Computed values

crystal & symmetry & system & method & remark & result \\
\hline
AlBSb2 & R3m & - & DFT (PBEsol) & - & near-Fermi-level density of states (DOS, window half-width ≈ 0.2 eV) 0.072 states/eV per atom \\
AsSbY & P4/nmm & - & PET-OMat-S (machine-learned potential) & - & atomic volume 25 Å^3/atom \\
ClF3Na2Pd & Amm2 & - & TASK & doubtful & directionally averaged hole effective mass (harmonic mean) 1.178 m_e \\
PtGe3Ni2Si3 & Amm2 & at 4 GPa & r2SCAN meta-GGA & - & atomic volume 14 Å^3/atom \\
K3NbO2SSe & Cm & - & HSE06 hybrid DFT & - & atomic volume 29 Å^3/atom \\
BaF6NaV & P312 & (0001) in-plane biaxial strain of -0.5% & r2SCAN meta-GGA & - & maximum spin magnetic moment on a single atom 1.857 μB; E_strained − E_unstrained 0.281 meV atom⁻¹; average of the two in-plane principal stresses (tension taken as positive) -0.348 GPa \\
SSbScTe2 & Imm2 & - & DFT (PBEsol) & - & ΔEf -0.7 eV per atom \\
Au2Cr & I4/mmm & - & r2SCAN+SOC & - & near-Fermi-level density of states (DOS, window half-width ≈ 0.4 eV) 0.514 states/eV per atom; maximum spin magnetic moment on a single atom 3.711 μB; maximum absolute site-resolved orbital moment m_orb 0.036 μB \\